DFT results

HISS gives an As vacancy near the interface of Al2O3 on cation-terminated In0.5Ga0.5As(001) (7.9 Å from interface 1 toward the In0.5Ga0.5As bulk, top cation-terminated (001) In0.5Ga0.5As/Al2O3 boundary, bonds to 2 Ga + 2 In) (remark: one site in one model; one charge is only metastable; the same calculation in HSE06 missed its lab check) an ε(+1/0) − E_VBM, In0.5Ga0.5As of 0.97 eV.